First-principles data

Formula	System	Functional	Remark	Segregation energy vs. lowest-energy bulk site in Mo (E$_{seg}$ < 0: bound) [eV]
interstitial C impurity at the asymmetric Σ75 grain boundary (3 $\bar{4}$ 0)/(2 $\bar{1}$1 10) of bcc Mo, misorientation angle 52.2°	MLFF-screened site, rank 2 out of 140 counting from the most stable, areal solute concentration 0.67 atoms/nm²	PBEsol	not checked against measurements	-2.25